Calculated properties

Within r2SCAN on r2SCAN+rVV10 geometries, a surface Mo atom (bonded to 10 Mo, and to 2 C of the adsorbate; level with the adsorbate-free surface's top heavy atom) beside intact adsorbed (2,4-dimethylpentadienyl)(ethylcyclopentadienyl)ruthenium on pristine molybdenum (110) substrate (surface coverage 0.89 nm⁻²) (remark: partly dissociated, with a bond stretched by over 18%) is found to have a Bader atomic charge q(Mo) in the electronic ground state of 0.31 e and a QTAIM charge of Mo in the presence of the core hole, including the hole's charge of -0.17 e.